Calculated properties

formula  space group  theory  result  experiment
Ni$_{3}$In$_{2}$Te$_{2}$  R$\bar{3}$m  r²SCAN  saturation magnetization 0.029 T; electron spin polarisation at ε$_{F}$ -8 %  -
(NH4)2NaFeF6  Fm-3m  r2SCAN+U  V$_{zz}$ at the Na nucleus 0.00 ×10²¹ V/m²; V$_{zz}$ at the Fe nucleus 0.00 ×10²¹ V/m²; V$_{zz}$ at the N nucleus 0.00 ×10²¹ V/m²; V$_{zz}$ at the H nucleus 3.25 ×10²¹ V/m²; electric field gradient asymmetry η at the hydrogen nucleus 0.00; magnitude of e²qQ/h at the H site 0.225 MHz  -
Ca2Zn3Ga4Si  P-4m2  r²SCAN  per-atom electron population of the occupied Si(3p) states 3.0; E$_{F}$-referenced center of mass of the occupied Si 3p partial DOS -4.11 eV  -
Se  C2/c  r2SCAN+rVV10  hole effective mass m$_{h}$* at 12° from the (001) normal 0.17 m0; b-axis hole effective mass 0.46 m0; m$_{h}$ at 12° to [100] 0.66 m0  Se (trigonal, P3121): hole mass = 1.4 m_e (density-of-states)